DFT results

[GGA-PBE] MoSSe (P-6m2), neutral S vacancy, 24-atom cell, from the pure elements (remark: doubtful: it includes the strain energy of another functional's geometry): formation energy = 3.29 eV